compound & symmetry & case & method & remark & result \\
\hline
HfW2RuO8 & Cmm2 & (010) surface, 6.9 Å film & r2SCAN & - & calculated band gap 0.00 eV \\
L10 CoNi & P4/mmm & (110) surface, 6.9 Å film & TM & - & density of states within about 0.2 eV of the Fermi level 1.075 states/eV per atom; spin polarisation near the Fermi level -70.75 %; largest spin moment on one atom 1.958 μB \\
tetragonal Sr2ZnGa4Al3 & P-4m2 & neutral Sr vacancy, 30-atom host supercell, chemical potentials taken from the elemental phases & HSE06 & doubtful: it includes the strain energy of another functional's geometry & formation energy 3.15 eV \\
monoclinic W2Mo3S9Se & Cm & - & r2SCAN & - & hole mass (harmonic mean over directions) 0.717 m_e \\